Computed values

Within PBEsol on HSE06 geometries, a Ta-on-Si substitution in 4H-carborundum (4H polytype, charge -1, spin 1, on the quasi-cubic site of Si, about C3v symmetry, nucleus: Si with 4 C at 1.86 to 1.91 Å, 3.31 Å from the atom with the most spin, mean of 3 alike) is found to have a Voronoi spin population of the atom of 0.019 electrons.
Within PBEsol on HSE06 geometries, a Sr-on-Hf substitution adjacent to a N-on-O substitution in ordered Hf<sub>0.5</sub>Zr<sub>0.5</sub>O<sub>2</sub> (Pc) (polar orthorhombic phase, Hf and Zr in alternate (001) planes, charge 0, spin 1/2, on the O site with 2 Hf and 1 Zr at a mean 2.11 Å, about C1 symmetry, nucleus: Hf with 7 O at 2.03 to 2.37 Å, 3.0 Å from the atom with the most spin) is found to have a Voronoi spin population of the atom of 0.011 electrons.
Within PBEsol on HSE06 geometries, Au on Si's site next to interstitial Li in diamond cubic Si (Fd-3m) (charge -1, spin 1/2, about C1 symmetry, nucleus: Si with 4 Si at 2.36 to 2.37 Å, 5.85 Å from the atom with the most spin) is found to have a Voronoi spin population of the atom of 0.035 electrons.
A Hf-on-Al substitution in 2H-aluminium nitride (charge 0, spin 1/2, about Cs symmetry, nucleus: Hf with 5 N at 2.02 to 2.94 Å, part of the defect and with the most spin) was studied in HSE06 hybrid DFT, where its Voronoi spin population of the atom equals 0.330 electrons, its s-projected spin magnetization within the atom's PAW sphere equals 0.004 electrons, its net p-electron spin within the atom's projector augmented-wave sphere equals 0.014 electrons and its N<sub>d</sub>↑ − N<sub>d</sub>↓ in the atom's PAW sphere equals 0.193 electrons.
A La-on-Hf substitution in o-hafnium dioxide (Pca2<sub>1</sub>) (charge 0, spin 1/2, about C1 symmetry, nucleus: La with 8 O at 2.29 to 2.97 Å, part of the defect, 2.32 Å from the atom with the most spin) was studied in HSE06 hybrid DFT (remark: a lower, rearranged state exists; the electron may be partly the host's own), where its Voronoi spin population of the atom equals 0.031 electrons, its s-projected spin magnetization within the atom's PAW sphere equals 0.004 electrons, its net p-electron spin within the atom's projector augmented-wave sphere equals 0.020 electrons, its N<sub>d</sub>↑ − N<sub>d</sub>↓ in the atom's PAW sphere equals 0.006 electrons and its f-electron spin density integrated over the atomic PAW sphere equals 0.005 electrons.
Within DD-PBE0 on HSE06 geometries, H in an interstitial position adjacent to a Nb-on-Zr substitution in baddeleyite (zirconium oxide) (charge +1, spin 1/2, about C1 symmetry, nucleus: Zr with 7 O at 2.05 to 2.26 Å, 3.41 Å from the atom with the most spin) is found to have a Voronoi spin population of the atom of 0.008 electrons.
Within PBEsol on HSE06 geometries, K in an interstitial position adjacent to a Mg-on-Si substitution in low quartz (silicon dioxide) (charge 0, spin 1/2, about C1 symmetry, nucleus: Si with 4 O at 1.59 to 1.66 Å, 3.65 Å from the atom with the most spin) (remark: HSE06, which gave the structure, may spread the hole too far) is found to have a Voronoi spin population of the atom of 0.008 electrons.
Within HSE06 hybrid DFT, a W-on-Ga substitution in zinc-blende gallium(III) arsenide (charge +1, spin 1, about Td symmetry, nucleus: Ga with 4 As at 2.45 to 2.46 Å, 8.01 Å from the atom with the most spin, mean of 12 alike) is found to have a Voronoi spin population of the atom of 0.001 electrons.
Within r2SCAN on HSE06 geometries, Ge on Al's site next to Ge on Al's site in alpha-Al2O3 (R-3c) (charge +1, spin 1/2, about C3 symmetry, nucleus: Al with 6 O at 1.83 to 2.00 Å, 3.4 Å from the atom with the most spin, mean of 3 alike) (remark: this charge is never the stable one) is found to have a Voronoi spin population of the atom of 0.002 electrons.
Al on Ge's site next to P on Ge's site in alpha-quartz GeO2 (P3121) (charge +1, spin 1/2, about C1 symmetry, nucleus: Al with 4 O at 1.69 to 1.85 Å, part of the defect, 1.85 Å from the atom with the most spin) was studied in r2SCAN on HSE06 geometries (remark: HSE06, which gave the structure, may spread the hole too far), where its Voronoi spin population of the atom equals -0.014 electrons.
Within r2SCAN on HSE06 geometries, substitutional Zn in diamond (carbon) (charge -1, spin 1/2, about C3v symmetry, nucleus: C with 4 C at 1.51 to 1.56 Å, 4.15 Å from the atom with the most spin, mean of 3 alike) is found to have a Voronoi spin population of the atom of 0.014 electrons.
A Cr-on-La substitution in hexagonal lanthanum(III) oxide (charge +1, spin 1, about C3v symmetry, nucleus: La with 7 O at 2.33 to 2.69 Å, 3.38 Å from the atom with the most spin, mean of 3 alike) was studied in PBEsol on HSE06 geometries, where its Voronoi spin population of the atom equals 0.007 electrons.
Within PBEsol on HSE06 geometries, Ti on Hf's site next to a vacancy of Si in HfSiO4 (I41/amd) (charge -1, spin 1/2, about C2v symmetry, nucleus: Si with 4 O at 1.62 to 1.64 Å, 3.36 Å from the atom with the most spin, mean of 2 alike) is found to have a Voronoi spin population of the atom of 0.000 electrons.